formula & space group & case & functional & electronic density of states near the Fermi level (within about 0.2 eV) [states/eV per atom] & Drude ħω_p (rms average over x, y and z) [eV] & bulk resistivity × MFP, directional mean [10⁻¹⁶ Ω m²] \\
\hline
VW₂N₃ & Cm & fixed TaW₂N₃ cell & GGA-PBEsol & 0.562 & 5.916 & 7.094 \\